Ge4SeS3 [P-1], Sr on Ge's site, an ordered alloy, on the 2i site with 3 S neighbours at a mean 2.44 Å by hybrid DFT (HSE06) -> shortest Sr–S bond length, q = 0 2.89 Å, Sr dopant offset from the lattice site at q = 0 0.46 Å